Computed values

compound  symmetry  method  net spin moment [μB per atom]
Cs2EuSnCl6  Fm-3m  r²SCAN+rVV10  0.70
RbMnPuO6  P312  r²SCAN+U  0.44
MnPd5Sn  P4/mmm  DFT (r2SCAN)  0.63
Sr2CuPtO6  I4/m  DFT (r2SCAN)  0.30
ZrFePd6  P4/mmm  DFT (r2SCAN)  0.56
Cr3(P2O7)2  P-1  r²SCAN+U  0.00
RbPbPdF6  Imma  DFT (r2SCAN)  0.00
NiPd7Pt4  P-3m1  DFT (r2SCAN)  0.08